Simulation summary

| formula | case | functional | remark | energy referenced to the AbbA BccB configuration [meV per unit cell] | interlayer distance between facing atomic planes [Å] |
|---|---|---|---|---|---|
| parallel bilayer of GaSe-type AlTe in AbbA AbbA stacking | sites lettered from the bottom, anions in capitals | optB86b-vdW | not checked against measurements; sensitive to the choice of valence shells | 84.55 | 4.206 |